Computed values

Within HSE06, a H substitutional in cubic carbon (C) (space group Fd-3m) (net charge -1 e, 2 unpaired e⁻, H relaxed away from the ideal site) (remark: its small supercell probably lowers the symmetry; from a small supercell, whose images affect the defect strongly) is found to have a distance from H to C (the nearest C among the neighbors of H and of its starting site) of 1.07 Å, a stretching force constant between H and C (the nearest C among the neighbors of H and of its starting site) of 30.2 eV/Å², a distance from H to C (the 2nd to 3rd nearest C among the neighbors of H and of its starting site) of 1.92 Å, a stretching force constant between H and C (the 2nd to 3rd nearest C among the neighbors of H and of its starting site) of 0.3 eV/Å², a distance from H to C (the 4th nearest C among the neighbors of H and of its starting site) of 1.92 Å and a stretching force constant between H and C (the 4th nearest C among the neighbors of H and of its starting site) of 1.2 eV/Å².